DFT results

The (11-20) facet of ZrTiN2 (space group R-3m, rhombohedral) (film 9.3 angstroms in thickness) was studied in GGA-PBEsol, where its surface energy per unit area equals 2.79 J/m2.

Within rev-vdW-DF2, a sheet of Ge4S2SeTe (space group Pm) (2 layers) is found to have a ⟨dNN⟩ of 2.522 angstrom, a thickness t measured between outermost atomic centres of 19.82 angstrom and a mean interlayer distance of 11.28 angstrom.

Within GGA-PBE, Hf2ZrW3N6 (space group P3, trigonal) (remark: doubtful: it includes the strain energy of another functional's geometry) is found to have a mixing energy relative to ZrWN2 and HfWN2 in the P3 structure of -1.041 meV per atom.

The (001) facet of CsSbO2 (space group C2/c, monoclinic) (film 4.7 angstroms in thickness) was studied in DFT-LDA, where its theoretical direct band gap equals 2.554 eV.